Calculated properties

W₇Ru (space group Im-3m, cubic) was studied in DFT-r2SCAN, where its enthalpy of formation equals 0.09 eV per atom.
Ga₅In₂P₇ (space group R3m, rhombohedral) was studied in PET-OMAD-S+D3(BJ) (machine-learned potential), where its enthalpy of formation equals -0.29 eV per atom.
Within revTPSS, Al₄InSb₅ (space group R3m, rhombohedral) (remark: doubtful: it includes the strain energy of another functional's geometry) is found to have an enthalpy of formation of -0.07 eV per atom.
Within PET-MAD-S 1.6 (machine-learned potential), SnAuNa₂ (space group F-43m, cubic) is found to have an enthalpy of formation of -0.34 eV per atom.
HfZr3N4 (space group Pm-3m) was studied in DFT-PBE (remark: doubtful: it includes the strain energy of another functional's geometry), where its enthalpy of formation equals -1.74 eV per atom.
Within DFT-PBE, GaBaCuF₆ (space group P312, trigonal) is found to have an enthalpy of formation of -2.65 eV per atom.
Zr₃N (space group P6₃22, hexagonal) was studied in DFT-PBE, where its enthalpy of formation equals -0.95 eV per atom.
TaZrN2 (space group P-6) was studied in PET-MAD-S 1.6 (machine-learned potential), where its enthalpy of formation equals -1.50 eV per atom.
LiCsClBr (space group R3m, rhombohedral) was studied in DFT-r2SCAN (remark: doubtful: it includes the strain energy of another functional's geometry), where its enthalpy of formation equals -1.94 eV per atom.
Within SevenNet-0 (machine-learned potential), GaInCuLiO₄ (space group P3m1, trigonal) is found to have an enthalpy of formation of -1.45 eV per atom.
Al₂CuTlO₄ (space group P-6m2, hexagonal) was studied in WC (remark: doubtful: it includes the strain energy of another functional's geometry), where its enthalpy of formation equals -2.04 eV per atom.
Within SCAN, Li₂N₃ (space group C2/m, monoclinic) (remark: doubtful: it includes the strain energy of another functional's geometry) is found to have an enthalpy of formation of 0.26 eV per atom.
Within PET-OMAD-S (machine-learned potential), Hg₆S₃Se₂Te (space group Cm, monoclinic) is found to have an enthalpy of formation of -0.17 eV per atom.
Ga₅In₅CoLa₂ (space group I-4m2, tetragonal) was studied in WC (remark: doubtful: it includes the strain energy of another functional's geometry), where its enthalpy of formation equals -0.27 eV per atom.
Within PET-OMAD-S (machine-learned potential), a 2D sheet of ScSb₃Te₆ is found to have an enthalpy of formation of -0.37 eV per atom.
Li2HgPb (space group P63/mmc) was studied in WC, where its enthalpy of formation equals -0.26 eV per atom.
InBSb₂ (space group Pmma, orthorhombic) was studied in rev-vdW-DF2, where its enthalpy of formation equals 0.48 eV per atom.
Within SevenNet-0 (machine-learned potential), PtVSe₂Te₂ (space group Pm, monoclinic) (remark: doubtful: it includes the strain energy of another functional's geometry) is found to have an enthalpy of formation of -0.43 eV per atom.
In₃P₂As (space group P-3m1, trigonal) was studied in PET-OMAD-S (machine-learned potential), where its enthalpy of formation equals -0.03 eV per atom.
Within r²SCAN+rVV10, Pt7FeNi8 (space group Fmmm) (remark: doubtful: it includes the strain energy of another functional's geometry) is found to have an enthalpy of formation of -0.13 eV per atom.
Within SevenNet-l3i5+D3(BJ) (machine-learned potential), Bi₂Sb₄SeTe₈ (space group Cm, monoclinic) is found to have an enthalpy of formation of -0.19 eV per atom.
Within rev-vdW-DF2, In6Se5S (space group Cm) is found to have an enthalpy of formation of -0.50 eV per atom.
Au₅HCl₄ (space group I4/mmm, tetragonal) was studied in PBE+D3(BJ), where its enthalpy of formation equals 0.04 eV per atom.
InZn₂AgTe₄ (space group I-42m, tetragonal) was studied in SevenNet-0 (machine-learned potential), where its enthalpy of formation equals -0.40 eV per atom.
Within rSCAN, Ge2SeTe (space group P4/mmm) (remark: doubtful: it includes the strain energy of another functional's geometry) is found to have an enthalpy of formation of -0.03 eV per atom.
La2FeSiO6 (space group P4/mmm) was studied in DFT-PBEsol, where its enthalpy of formation equals -2.82 eV per atom.
Within DFT-PBE, LiNaS₂ (space group P-6m2, hexagonal) is found to have an enthalpy of formation of -0.86 eV per atom.
PtCu2 (space group C2/m) was studied in DFT-PBEsol, where its enthalpy of formation equals -0.10 eV per atom.
NbMo3Se8 (space group P-6m2) was studied in PET-OMat-S (machine-learned potential) (remark: doubtful: it includes the strain energy of another functional's geometry), where its enthalpy of formation equals -0.69 eV per atom.
GePb₂C₂ (space group R3m, rhombohedral) was studied in PET-OMAD-S (machine-learned potential), where its enthalpy of formation equals 0.88 eV per atom.
HgCl (space group I4/mmm) was studied in r²SCAN+rVV10 (remark: doubtful: it includes the strain energy of another functional's geometry), where its enthalpy of formation equals -0.71 eV per atom. As measured, it has a formation enthalpy of -265.4 kJ/mol for Hg2Cl2 (298 K).
Pd₅Sr (space group P6/mmm, hexagonal) was studied in DFT-PBEsol, where its enthalpy of formation equals -0.33 eV per atom.